Computed values

| Compound | Symmetry | Functional | Volume per atom [A^3/atom] |
|---|---|---|---|
| intermetallic HfMoCo4 | #216 | optB88-vdW | 12.6 |